Calculated properties

pyroxene-type GaBiO3 by r²SCAN+rVV10 => electrons' distance to the next band at their edge 1.86 eV, holes' least distance to the next band, among the states near their edge 0.09 eV, hole mass in the lightest direction 1.32 mₑ, hole mass in the heaviest direction 1.90 mₑ, distance from the holes' edge to the other spin's 0.00 eV, holes' distance to the next band at their edge 0.55 eV